First-principles data

With PBE0, we obtain for Ba on Hf's site next to Si on Hf's site in monoclinic HfO2 [P21/c] (remark: the host may rearrange around Ba_Hf–Si_Hf(0); the host may rearrange around Ba_Hf(0)) a binding energy (positive if they attract) (Ba_Hf(0) + Si_Hf(0) → Ba_Hf–Si_Hf(0)) of 2.07 eV.
Calculations on a Zr atom occupying a La lattice site adjacent to the La vacancy in hexagonal lanthanum oxide with PBE0 (remark: the host may rearrange around Zr_La–v_La(-4); Zr_La–v_La(-4) may not be converged) yield a binding energy (positive if they attract) (Zr_La(-1) + v_La(-3) → Zr_La–v_La(-4)) of 0.03 eV.
Calculations on a Zn atom occupying an Al lattice site adjacent to the Al vacancy in alpha-alumina [R3̄c, #167] with DFT-r2SCAN (remark: Zn_Al–v_Al(0) can rearrange into a lower defect; Zn_Al–v_Al can rearrange into a lower defect; the host may rearrange around v_Al(+1); v_Al can rearrange into a lower defect) yield a binding energy (positive if they attract) (Zn_Al(-1) + v_Al(+1) → Zn_Al–v_Al(0)) of 0.82 eV.
Calculations on an O atom occupying a C lattice site adjacent to the Si vacancy in 4H-silicon carbide [P6₃mc, #186] with DFT-HSE06 (remark: v_Si can rearrange into a lower defect) yield a binding energy (positive if they attract) (O_C(+2) + v_Si(-1) → O_C–v_Si(+1)) of 3.51 eV, a binding energy (positive if they attract) (O_C(+1) + v_Si(-1) → O_C–v_Si(0)) of 4.60 eV, a binding energy (positive if they attract) (O_C(0) + v_Si(-1) → O_C–v_Si(-1)) of 4.96 eV and a binding energy (positive if they attract) (O_C(0) + v_Si(-2) → O_C–v_Si(-2)) of 5.06 eV.
Calculations on substitutional As adjacent to substitutional C in silicon (Si) with DFT-HSE06 yield a binding energy (positive if they attract) (As_Si(+1) + C_Si(0) → As_Si–C_Si(+1)) of -0.57 eV, a binding energy (positive if they attract) (As_Si(+1) + C_Si(0) + e⁻ → As_Si–C_Si(0)) of -0.08 eV and a binding energy (positive if they attract) (As_Si(+1) + C_Si(0) + 2 e⁻ → As_Si–C_Si(-1)) of 0.15 eV.
Calculations on a vacancy of O next to interstitial H in β-Ga2O3 [C2/m] with DFT-HSE06 (remark: the atom fills the vacancy) yield a binding energy (positive if they attract) (v_O(0) + H_i(+1) → v_O–H_i(+1)) of 0.47 eV.
Calculations on a F atom occupying a S lattice site adjacent to a Se atom occupying a S lattice site in molybdenite (molybdenum disulfide) [P6₃/mmc, #194] with DFT-HSE06 yield a binding energy (positive if they attract) (F_S(+1) + Se_S(0) → F_S–Se_S(+1)) of 0.01 eV.
With DFT-HSE06, we obtain for an Al atom occupying a Zn lattice site adjacent to the O vacancy in zinc oxide (ZnO) a binding energy (positive if they attract) (Fermi level at the valence band's top) of -1.06 eV, a binding energy (positive if they attract) (Fermi level at mid-gap) of -1.06 eV, a binding energy (positive if they attract) (Fermi level at the conduction band's bottom) of -1.06 eV and a binding energy (positive if they attract) (between neutral defects) of -1.06 eV.
Calculations on a P atom occupying a Te lattice site adjacent to a P atom occupying a Te lattice site in zinc telluride (ZnTe) with DFT-HSE06 yield a binding energy (positive if they attract) (Fermi level at the valence band's top) of 0.29 eV, a binding energy (positive if they attract) (Fermi level at mid-gap) of -0.36 eV, a binding energy (positive if they attract) (Fermi level at the conduction band's bottom) of -0.36 eV and a binding energy (positive if they attract) (between neutral defects) of 0.11 eV.
Calculations on a vacancy of Ga next to interstitial H in InGaZnO4 [P2/m] (an ordered alloy) with DFT-HSE06 (remark: the host may rearrange around v_Ga–H_i(+1); the host may rearrange around v_Ga(0); v_Ga can rearrange into a lower defect) yield a binding energy (positive if they attract) (Fermi level at the valence band's top) of 1.64 eV.
Calculations on a Cu atom occupying a Ga lattice site adjacent to an interstitial H atom in gallium arsenide (GaAs) with DFT-HSE06 yield a binding energy (positive if they attract) (Cu_Ga(-1) + H_i(+1) → Cu_Ga–H_i(0)) of 1.04 eV and a binding energy (positive if they attract) (Cu_Ga(-2) + H_i(+1) → Cu_Ga–H_i(-1)) of 1.38 eV.
With DFT-HSE06, we obtain for C on O's site next to interstitial Na in alpha-quartz SiO2 [P3221] a binding energy (positive if they attract) (Fermi level at mid-gap) of 0.33 eV and a binding energy (positive if they attract) (between neutral defects) of 3.83 eV.
Calculations on a La atom occupying a Zr lattice site adjacent to the O vacancy in ordered Hf₀.₅Zr₀.₅O₂ [Pc, #7] (chemically ordered alloy) with DFT-HSE06 yield a binding energy (positive if they attract) (Fermi level at mid-gap) of 1.19 eV, a binding energy (positive if they attract) (Fermi level at the conduction band's bottom) of 0.27 eV and a binding energy (positive if they attract) (between neutral defects) of 4.12 eV.
Calculations on a B atom occupying a Ga lattice site adjacent to an interstitial Li atom in gallium nitride (GaN) with DFT-HSE06 yield a binding energy (positive if they attract) (B_Ga(0) + Li_i(+1) → B_Ga–Li_i(+1)) of 0.21 eV.
Calculations on a Hf atom occupying a Zr lattice site adjacent to the O self-interstitial in monoclinic zirconia [P2₁/c, #14] with DFT-r2SCAN yield a binding energy (positive if they attract) (Hf_Zr(0) + O_i(+2) → Hf_Zr–O_i(+2)) of 0.00 eV, a binding energy (positive if they attract) (Hf_Zr(0) + O_i(0) → Hf_Zr–O_i(0)) of -0.04 eV and a binding energy (positive if they attract) (Hf_Zr(0) + O_i(-2) → Hf_Zr–O_i(-2)) of 0.00 eV.
Calculations on a Mg atom occupying a Si lattice site adjacent to an O atom occupying a N lattice site in β-silicon nitride with DFT-HSE06 (remark: the host may rearrange around Mg_Si–O_N(-3); the host may rearrange around O_N(-3); some electrons of O_N(-3) may be the host's own) yield a binding energy (positive if they attract) (Fermi level at the conduction band's bottom) of -1.69 eV.